Within PBEsol on r2SCAN+rVV10 geometries, a shorted capacitor of polar (Pca21) Hf0.5Zr0.5O2 (001) between Ti-ended TiN(111) electrodes (8 cation planes thick, ordered alloy, rock-salt TiN strained to fit the film, abrupt single-domain model, polarization counted from cubic fluorite, with 1/2 F added for each outermost cation at its top interface, polarized away from the top interface) (remark: the same calculation in HSE06 missed its lab check) is found to have a Schottky barrier for electrons ΦBn (P away from the contact) of 0.56 eV and a Schottky barrier for electrons ΦBn (P toward the contact) of 0.32 eV. the conversion of adsorbed Hf(NH3)I2 to adsorbed Hf(NH2)(HI)I on the Hf/N-terminated HfN(100) surface was studied in harmonic transition-state theory on r2SCAN+rVV10//rev-vdW-DF2 (remark: the same calculation in rev-vdW-DF2 missed its lab check on barriers; only an estimate, as no saddle converged), where its 200 °C forward rate constant, log10(k/s⁻¹) equals -2.9, its 300 °C forward rate constant, log10(k/s⁻¹) equals -0.1, its 400 °C forward rate constant, log10(k/s⁻¹) equals 1.8 and its log10 kr (s⁻¹) for the reverse reaction at 300 °C equals 11.0. An O atom (bonded to 1 Ga and 2 Zn; 3.64 Å from the defect) at interstitial H (charge -1; as a hydroxyl; nearest metals Ga at 2.6 Å, In at 2.7 Å, In at 2.7 Å, Zn at 2.8 Å and Zn at 2.8 Å) in a-InGaZnO (In:Ga:Zn = 3:1:2) was studied in LAK on r2SCAN geometries (remark: such values missed their lab check; a learned potential made the glass; metals trap two of the electrons, and in HSE06 such forms are almost never as stable as charge +1; includes a lasting rearrangement of the glass), where its ¹⁷O QCC (C_Q) equals 4.45 MHz. A gain peak (mostly the symmetric N-H stretch of weakly hydrogen-bonded NH2 bonded to Si; the lower in wavenumber of 2 such) in the infrared difference spectrum (after less before, reacting groups only, field normal to the surface, 20 cm-1 line width) of the step N-H* + Mo(NtBu)2(NMe2)2 → N-Mo(NtBu)2(NMe2)* + HNMe2 on NH2/NH-terminated β-Si3N4(0001) (6.0 NH2 nm⁻², 6.0 NH nm⁻²) (1.5 nm² cell) was studied in r2SCAN+rVV10 (remark: such values missed their lab check in r2SCAN+rVV10; the product may have lower forms), where its harmonic vibrational frequency equals 3456 cm^-1. Within HSE06 on r2SCAN geometries, a Ga atom (bonded to 5 O; 3.84 Å from the defect) at interstitial H (charge +1; as a hydroxyl; nearest metals Ga at 2.4 Å, Ga at 2.4 Å, Ga at 2.8 Å, Ga at 3.0 Å and Ga at 3.3 Å) in Ga2O3 in the amorphous phase (remark: such values missed their lab check; a learned potential made the glass) is found to have a ⁷¹Ga C_Q of -27.8 MHz. Within rev-vdW-DF2, the band of the bend of OH bonded to Ga and In (the higher in wavenumber of 2 such; one mode per cell) at the reacting site before the step O-ZrCl3* + H2O → O-ZrCl2(OH)* + HCl (earlier: ZrCl4 binds at O-H and loses Cl as HCl) on a-InGaZnO4 surface at a coverage of 6.9 OH/nm² (1.2 nm² cell) (remark: such values missed their lab check in r2SCAN+rVV10; one small patch, and a learned potential made the glass; other bonds also changed, which the equation doesn't show) is found to have a harmonic vibrational frequency of 1077 cm^-1. A strontium atom occupying a hafnium lattice site complexed with an yttrium atom occupying a hafnium lattice site in HfO2 in No. 29 (in its lowest form at each charge) was studied in DD-r2SCAN (remark: not checked against measurements), where its defect relaxation volume in charge state -1 at EF = E_VBM equals 20.2 Å^3, its V_rel (q = -1, EF = CBM) equals 18.3 Å^3, its change in formation energy per unit tensile biaxial strain in the (001) plane for charge state -1 with the Fermi level at the valence band maximum equals -345 meV/% and its formation energy change per unit tensile strain under [100] uniaxial stress, q = -1, EF at the valence band maximum equals -113 meV/%. Within DFT-r2SCAN, a magnesium atom occupying a silicon lattice site complexed with a vanadium atom occupying a silicon lattice site in 4H-CSi in No. 186 (4H polytype, charge -1, Cs symmetry, local vibrational mode: the 3rd highest of 5, mostly of atoms other than the defect's Mg, in a phonon gap) (remark: the structure may be metastable in r2SCAN) is found to have a greater of the fractional contributions to the mode kinetic energy from the 2 C neighbours 2.07 Å away from the Mg of the defect of 0.21, a fraction of the mode's kinetic energy on a C atom 2.07 Å from the defect's Mg atom (smaller fraction of 2 such atoms) of 0.17, a kinetic energy fraction of the mode localized on a C atom near the defect of 0.13 and a proportion of the vibrational mode's kinetic energy localised on the magnesium of the defect of 0.06. Within LAK with a full core hole on r2SCAN geometries, an O atom (neighbours Ga at 1.85 Å (which has 4 O), Ga at 1.86 Å (4 O), In at 2.19 Å (6 O)) in a-InGaZnO (In:Ga:Zn = 4:2:3) (defect-free, quenched sample 5, 1 eV broadening, energy scale calibrated to ZnO's measured peak) (remark: not checked against measurements; a learned potential made the glass) is found to have an absolute height of the 1st of 3 peaks in the oxygen K-edge absorption spectrum of 0.93 Mb, an O K-edge XANES peak height (absolute cross section, 2nd of 3 peaks) of 1.14 Mb and an O K-edge absorption cross section at the 3rd of 3 peaks of 0.91 Mb. Within BEEF-vdW on rev-vdW-DF2 geometries, an ordered monolayer of the carboxylic acid C5H10O2 (R-COOH → RCOO* + ½ H2, R = butyl) on pristine Pt(111) (remark: this kind of calculation missed its lab check) is found to have a grafting density σ with minimum energy per molecule (σ = 3.75, 4.28 or 5) of 4.28 molecules/nm². The reaction O-SiH2(NHtBu)* + OH → O-SiH(NHtBu)* + H2O (hydrogen abstraction by a radical; following O-H* + SiH2(NHtBu)2 → O-SiH2(NHtBu)* + tBuNH2; the grafted Si is bonded to one O of the surface) on α-cristobalite SiO2(101) with 4.9 single silanols per nm² (1.63 nm² cell) was studied in HSE06-D3(BJ)//r2SCAN+rVV10 with a CCSD(T) cluster correction (remark: not checked against measurements; no saddle was found), where its overall energy barrier including desorption (largest rise from any state to a subsequent one) equals 0.11 eV. Within PBEsol on r2SCAN geometries, scandium diffusion via vacancies in NiSi2 in No. 225 (starting from Sc on Ni's site and a vacancy of Ni, whose lowest pair has Sc moved to Si's site) (remark: not checked against measurements; an upper bound; activation energies built on it missed their lab check) is found to have a migration barrier in all three dimensions of 3.22 eV and a maximum saddle-point energy of the dopant-moving jumps, with the lowest dopant–vacancy pair as zero of 1.54 eV. Within optB88-vdW//rev-vdW-DF2, the reaction HCOOH* → HCOO* + H* on Ir(211) precovered with 1.6 hfac per nm² (1.82 nm² cell, hfac: hexafluoroacetylacetonate) (remark: the same calculation in rev-vdW-DF2 missed its lab check on clean surfaces' barriers; the clean surface's cell may differ in width) is found to have a coverage-induced shift of the transition-state energy from its clean-surface value, both relative to the gas phase of -0.17 eV. Within rev-vdW-DF2 with HSE06 band edges, a strontium atom occupying a boron lattice site in cubic AsB (with the pure elements as reservoirs) (remark: not converged with the cell's size; not checked against measurements) is found to have an energy of defect formation with the Fermi level at the gap centre of 5.56 eV and a stable charge state q at midgap EF of -1 e. An O atom (bonded to 4 In; 3.87 Å from the defect) at interstitial H (charge +1; as a hydroxyl; nearest metals In at 2.5 Å, In at 2.6 Å, In at 2.8 Å, Ga at 2.8 Å and In at 3.1 Å) in In-Ga-O in the amorphous phase (In:Ga at. ratio 2:1) was studied in HSE06 on r2SCAN geometries (remark: such values missed their lab check; a learned potential made the glass), where its ¹⁷O QCC (C_Q) equals -2.89 MHz. An H atom (neighbours Ga at 1.55 Å (which has 3 O); nearest O at 2.63 and 2.76 Å) at interstitial H (charge -1; as H on metal; nearest metals Ga at 1.5 Å, In at 2.7 Å, Ga at 2.8 Å, Ga at 3.5 Å and Ga at 3.6 Å) in In-Ga-O in the amorphous phase (In:Ga at. ratio 1:2) was studied in DFT-r2SCAN (remark: such values missed their lab check, which had only other elements; a learned potential made the glass; usually not the lowest form at this charge; includes a lasting rearrangement of the glass), where its quadrupolar coupling C_Q(²H) equals 0.079 MHz and its EFG asymmetry parameter η equals 0.11. Within r2SCAN on r2SCAN+rVV10 geometries, a free-standing rutile (P42/mnm) TiO2(110) slab with 6 cation layers (2×1 cell, bare, doped with 2 N for O and 1 O vacancy per 38 Å² cell, dopants in the second cation layer) (remark: the same calculation in r2SCAN+rVV10 missed its lab check) is found to have an energy change on dopant segregation from the middle of the slab (negative if energetically preferred) of -0.016 eV per N. Within rev-vdW-DF2, adsorbed SiF4 on the mixed Ru/Si-terminated (110) surface of CsCl-type RuSi with a precoverage of 3.1 Cl atoms per nm² (0.97 nm² cell) is found to have a net adsorbate charge (Bader partitioning of the electron density) of -0.06 e, a Δφ on adsorption of -0.02 eV and a highest-frequency harmonic mode of the adsorbate of 981 cm^-1. An Al atom (in C2H6Al; bonded to 2 C, and to 2 O of the surface) of the adsorbed product of the step O-H* + AlMe3 → O-AlMe2* + CH4 on TiN(111), with a full layer of O in the places of the next N, and H on one O in three (coverage 1.08 per nm²) was studied in r2SCAN ΔSCF on r2SCAN+rVV10 geometries (remark: not checked against measurements; an idealized termination; the product may have lower forms), where its core-level Al 2p3/2 binding-energy shift (relative to Al bonded to 3 C in gaseous AlMe3, after adding the adsorbate-free surface's work function) equals -2.16 eV, its initial-state part of the Al 2p3/2 shift (relative to Al bonded to 3 C in gaseous AlMe3, after adding the adsorbate-free surface's work function) equals -0.20 eV and its final-state (screening) part of the Al 2p3/2 shift (relative to Al bonded to 3 C in gaseous AlMe3, after adding the adsorbate-free surface's work function) equals -1.96 eV. Within DFT-r2SCAN, Si on Ru's site at the top of the slip by [001] on (110) in RuAl in Pm-3m (remark: not checked against measurements; this method probably overstates the magnetism; the straight path's top, though a path that relaxes sideways is lower) is found to have a segregation energy at the site closest to the fault plane (negative = bound) of 0.208 eV and a ΔE_seg (most favorable site near the fault, negative = segregation favored) of -0.006 eV. Within LAK with a full core hole on r2SCAN geometries, an O atom (of a hydroxyl; neighbours Zn at 2.07 Å (which has 4 O), In at 2.22 Å (6 O), In at 2.35 Å (6 O); H at 0.974 Å; 0.97 Å from the defect) at interstitial H (charge +1; as a hydroxyl; nearest metals Zn at 2.4 Å, In at 2.5 Å, Zn at 2.5 Å, In at 2.6 Å and Zn at 3.0 Å) in amorphous In-Zn oxide (In:Zn = 1:3) (remark: such values missed their lab check; a learned potential made the glass) is found to have an O K-edge XAS onset shift vs. the same atom in the defect-free structure of 2.13 eV and an O K-edge XAS spectral centroid relative to that of the same atom in the absence of the defect of 0.84 eV. surface decomposition of AlHF2* to AlHF* + F* on the Al termination of NiAl(100) was studied in harmonic transition-state theory on optB88-vdW//rev-vdW-DF2 (remark: the same calculation in rev-vdW-DF2 missed its lab check on barriers), where its 200 °C forward rate constant, log10(k/s⁻¹) equals 8.5, its 300 °C forward rate constant, log10(k/s⁻¹) equals 9.3, its 400 °C forward rate constant, log10(k/s⁻¹) equals 9.9, its log10 of the reverse rate coefficient in s⁻¹ per surface site at 300 °C, for unit coverages of the reacting species equals 8.0 and its common logarithm of the reaction probability per molecule striking the surface from the gas at 300 °C equals 0.0. Intact adsorbed pyridine on hydroxylated α-Al2O3(0001) surface with 5.1 terminal and 5.1 bridging OH groups per nm² (coverage 0.73 per nm²) was studied in r2SCAN on r2SCAN+rVV10 geometries (remark: a bond of the surface opens), where its adsorbate-induced vacuum level shift relative to the adsorbate-free surface equals -1.28 eV. Within DFT-r2SCAN, cobalt diffusion via vacancies in Al3Ru2 in No. 139 (on Al's site, paired with a vacancy of Al) (remark: this method missed its lab check; an upper bound) is found to have an activation energy of diffusion at a fixed vacancy concentration of 0.91 eV. An aluminum atom occupying a gallium lattice site complexed with an iron atom occupying a gallium lattice site in alpha-GaN (charge 0, spin 5/2, about C1 symmetry) was studied in r2SCAN on HSE06 geometries, where its N↑ − N↓ summed over all Al atoms equals 0.01 electrons, its N↑ − N↓ summed over all Fe atoms equals 4.00 electrons, its N↑ − N↓ summed over all Ga atoms equals 0.12 electrons and its N↑ − N↓ summed over all N atoms equals 0.87 electrons. the reaction Rh(Cp)* → Rh(cyclo[CCHCHCHCH])* + H* on Al/Rh-terminated RhAl(110) precovered with 4.9 AlCl per nm² (1.01 nm² cell) was studied in RPBE//rev-vdW-DF2 (remark: this method puts whole depositions too far uphill; an adsorbed state may be short-lived), where its ΔrE for separately adsorbed species equals 1.11 eV. Ru(CH2CHCHCH2)(PhEt) adsorbed on Ru(0001) precovered with 7.5 CO per nm² (1.59 nm² cell, PhEt: ethylbenzene) was studied in RPBE//rev-vdW-DF2 (remark: the same calculation in rev-vdW-DF2 missed its lab check on clean surfaces; an adsorbate's ring lies on the surface, and has nearly left its metal; an adsorbed state may be short-lived; a bond is so stretched that an adsorbate may be little more than its pieces), where its change in adsorption energy relative to the clean surface (positive = weaker binding) equals 3.80 eV. a shorted capacitor of wurtzite Al0.67Sc0.33N (0001) between W(110) electrodes (8 cation planes thick, ordered alloy with zigzag chains of the rarer cation, bcc W strained to fit the film, abrupt single-domain model, with 1/3 N added for each outermost cation at its top interface, polarized away from the top interface) was studied in LDA on r2SCAN+rVV10 geometries (remark: not checked against measurements), where its out-of-plane electric field E_film (negative if opposed to the polarization P) equals 1.3 MV/cm. Within HSE06 on r2SCAN geometries, Sb_Ge-doped rutile-type GeO2 (P42/mnm) at 4.17% Ge-site occupancy (1.5×10^21 cm^-3) (periodic array of neutral dopants, at the undoped r2SCAN lattice, no spin-orbit coupling) (remark: not checked against measurements) is found to have an rms electron–impurity matrix element times supercell volume at momentum transfer 0.73 Å⁻¹, 1.54 eV from the band edge of 110 eV Å³. Within ωB97M-V//ωB97X-D3(BJ), gaseous MnEt(CO)4 (name: tetracarbonyl(ethyl)manganese) is found to have a change in cation energy upon geometry optimization from the neutral structure of -0.47 eV. Within rev-vdW-DF2, Ni(CH2CHCH2)2* → Ni(CH2CHCH2)(CH2CHCH)* + H* on Ni/Si-terminated NiSi(111) with 2.6 H/nm² preadsorbed (1.16 nm² cell) (remark: this method missed its lab check on clean surfaces' barriers; the layer rearranges into a higher form than its reference, and a lower one may exist; it binds differently on the clean surface) is found to have a coverage-induced shift of the transition-state energy from its clean-surface value, both relative to the gas phase of 0.56 eV. Within DFT-r2SCAN, a zinc atom occupying a carbon lattice site in AlCV2 in No. 194 (remark: not checked against measurements) is found to have a solution energy of Zn relative to bulk Zn and diamond of 5.97 eV.